{"formula": "ordered Cs₀.₂₅Rb₀.₇₅SnI₃", "sg": "Im-3, #204", "xc": "r2SCAN+rVV10", "computed E_g (direct) [eV]": 0.78}